Calculated properties

the reaction Co(CO)3(NO)* → Co(CO)2(NO)* + CO* on Co/Si-terminated CoSi(100) precovered with 20.5 Co per nm² (1.17 nm² cell) was studied in optB88-vdW//rev-vdW-DF2 (remark: the same calculation in rev-vdW-DF2 missed its lab check on clean surfaces' barriers; an adsorbed state may be short-lived; it may split as it lands), where its Ea from the adsorbed reactant equals 0.08 eV.
the θ-CuAl2(001) slab with one Sc atom substituted at the Cu site 1.0 Å below its Al-terminated surface (scandium relaxes away from the ideal site) was studied in BEEF-vdW on rescaled rev-vdW-DF2 geometries (remark: the same calculation in rev-vdW-DF2 missed its lab check on pure metals; a whole plane shifted sideways, so it may depend on the slab's size), where its Sc-for-Cu substitution energy vs. solid scandium and copper equals 0.16 eV.
Sodium interstitial at an a-type edge dislocation threading along [0001] in hexagonal gallium nitride (P6_3mc, hexagonal) (Burgers vector 1/3⟨11-20⟩, line along [0001], glide plane (1-100), core structure: 8 ring, one defect per 10.4 Å of line) was studied in dielectric-dependent r2SCAN hybrid on r2SCAN geometries (remark: the same calculation in r2SCAN missed its lab check in Si; the clean core has a lower form, which was corrected for; the core shifts or is rebuilt, so it depends on the defects' spacing), where its dislocation binding energy of the defect with charge +1, positive if attractive equals 3.93 eV.
Within GGA-PBEsol, rutile TiO2 with 1 Ga for Ti and 1 interstitial Li in 16 formula units (lowest arrangement found, stress-free, space group Cm, the ideal rutile cell's axes a ≤ b) (remark: the same calculation in PBEsol on the r2SCAN+rVV10 structure missed its lab check; the rutile cell can't hold a distortion that may lower it) is found to have a clamped-ion permittivity ε∞,a of 6.58, a clamped-ion permittivity along the b axis of 6.57 and an optical dielectric constant along the c axis of 8.00.